Si, (Hᵢ–Au_Si) defect complex, defect charge 0, Cs point symmetry by r2SCAN (remark: the ground state's spin is unsure) → bond length r(H–Si) at the defect centre (64-site cell, one-point Brillouin-zone sampling) 1.676 Å, total spin magnetic moment 2 μB